First-principles data

BEEF-vdW on rev-vdW-DF2 geometries run on bare (110)-oriented NiAl surface, ordered monolayer of the alkyne C10H18 (R-C≡CH → RCC* + ½ H2, R = octyl), Γ = 3.46 molecules nm⁻², 2/cell (remark: this kind of calculation missed its lab check; such changes were mostly too negative) finished: change in work function on coating = -1.33 eV
BEEF-vdW on rev-vdW-DF2 geometries run on clean Pt(111), ordered monolayer of the thiol C11H25NS (R-SH → RS* + ½ H2, R = 11-aminoundecyl), Γ = 4.28 molecules nm⁻², 2/cell (remark: this kind of calculation missed its lab check; such changes were mostly too negative) finished: change in work function on coating = -2.32 eV
rev-vdW-DF2 run on 4H-SiC(0001) with one OH on every top-layer Si atom, ordered monolayer of the aminosilane C10H12F5NSi (O-H* + R-SiMe2(NMe2) → O-SiMe2R* + HNMe2, R = pentafluorophenyl), Γ = 2.04 molecules nm⁻², 1/cell (remark: this kind of calculation missed its lab check; on the hexagonally stacked one of this polytype's two terraces; such changes were mostly too negative; the uncoated slab has two close forms, which differ in work function) finished: change in work function on coating (the step in the vacuum level, with no band bending) = 0.74 eV
rev-vdW-DF2 run on bare Rh(111), ordered monolayer of the alkyne C14H26 (R-C≡CH → RCC* + ½ H2, R = dodecyl), 4.6 molecules per nm², 2 per cell (remark: this kind of calculation missed its lab check; such changes were mostly too negative) finished: change in work function on coating = -1.46 eV
rev-vdW-DF2 run on bare (10-10)-oriented GaN surface, ordered monolayer of the phosphonic acid C11H23O3P (R-PO(OH)2 → RPO3H* + H*, R = undec-10-enyl, H* on a surface anion), Γ = 4.06 molecules nm⁻², 2/cell (remark: this kind of calculation missed its lab check; such changes were mostly too negative; protons moved, so the layer isn't quite the equation's product) finished: change in work function on coating (the step in the vacuum level, with no band bending) = 0.74 eV
rev-vdW-DF2 run on clean Ta(110), ordered monolayer of the phosphonic acid C8H19O3P (R-PO(OH)2 → RPO3* + H2, R = octyl), Γ = 3.72 molecules nm⁻², 2/cell (remark: this kind of calculation missed its lab check; such changes were mostly too negative) finished: change in work function on coating = -2.37 eV
rev-vdW-DF2 run on bare tetragonal SrTiO3(001), TiO2-ended, ordered monolayer of the carboxylic acid C7H6O2 (R-COOH → RCOO* + H*, R = phenyl, H* on a surface anion), Γ = 3.3 molecules nm⁻², 1/cell (remark: this kind of calculation missed its lab check; such changes were mostly too negative) finished: change in work function on coating (the step in the vacuum level, with no band bending) = -1.16 eV
rev-vdW-DF2 run on bare Ir(111), ordered monolayer of the sulfonic acid C4H10O3S (R-SO3H → RSO3* + ½ H2, R = butyl), 3.93 molecules per nm², 1 per cell (remark: this kind of calculation missed its lab check; such changes were mostly too negative) finished: change in work function on coating = -0.53 eV
BEEF-vdW on rev-vdW-DF2 geometries run on clean Al(111), ordered monolayer of the phosphonic acid C10H6F17O3P (R-PO(OH)2 → RPO3H* + ½ H2, R = 1H,1H,2H,2H-perfluorodecyl), Γ = 2.42 molecules nm⁻², 1/cell (remark: this kind of calculation missed its lab check; such changes were mostly too negative; a thicker slab binds a little more weakly) finished: change in work function on coating = -0.01 eV
optB88-vdW on rev-vdW-DF2 geometries run on bare Cu(100), ordered monolayer of the carboxylic acid C12H22O2 (R-COOH → RCOO* + ½ H2, R = undec-10-enyl), 4.51 molecules per nm², 2 per cell (remark: this kind of calculation missed its lab check; such changes were mostly too negative; noisy by about 0.05 eV) finished: change in work function on coating = -0.38 eV
optB88-vdW on rev-vdW-DF2 geometries run on clean Ti(0001), ordered monolayer of the phosphonic acid C8H19O3P (R-PO(OH)2 → RPO3H* + ½ H2, R = octyl), Γ = 3.37 molecules nm⁻², 1/cell (remark: this kind of calculation missed its lab check; r2SCAN+rVV10's magnetism here may be an artefact; such changes were mostly too negative; noisy by about 0.05 eV; a packing that reacted further is lower, so the layer may not last; without spin, though the layer may be magnetic) finished: change in work function on coating = -1.87 eV
optB88-vdW on rev-vdW-DF2 geometries run on clean Ru(0001), ordered monolayer of the phosphonic acid C6H2F5O3P (R-PO(OH)2 → RPO3H* + ½ H2, R = pentafluorophenyl), Γ = 3.97 molecules nm⁻², 2/cell (remark: this kind of calculation missed its lab check; such changes were mostly too negative; noisy by about 0.05 eV) finished: change in work function on coating = -0.69 eV
optB88-vdW on rev-vdW-DF2 geometries run on bare wurtzite ZnO(10-10), ordered monolayer of the carboxylic acid C3H6O2 (R-COOH → RCOO* + H*, R = ethyl, H* on a surface anion), Γ = 2.98 molecules nm⁻², 1/cell (remark: this kind of calculation missed its lab check; such changes were mostly too negative) finished: change in work function on coating (the step in the vacuum level, with no band bending) = -1.15 eV
r²SCAN+rVV10 on rev-vdW-DF2 geometries run on bare (110)-oriented RuAl surface, ordered monolayer of the phosphonic acid C6H2F5O3P (R-PO(OH)2 → RPO3H* + ½ H2, R = pentafluorophenyl), Γ = 3.19 molecules nm⁻², 2/cell (remark: this kind of calculation missed its lab check; r2SCAN+rVV10's magnetism here may be an artefact; such changes were mostly too negative) finished: change in work function on coating = -0.39 eV
rev-vdW-DF2 run on unmodified ZrO2(-111) in the monoclinic phase, ordered monolayer of C6H6O (R-OH → RO* + H*, R = phenyl, H* on a surface anion), Γ = 4.51 molecules nm⁻², 2/cell (remark: this kind of calculation missed its lab check; such changes were mostly too negative) finished: change in work function on coating (the step in the vacuum level, with no band bending) = -0.52 eV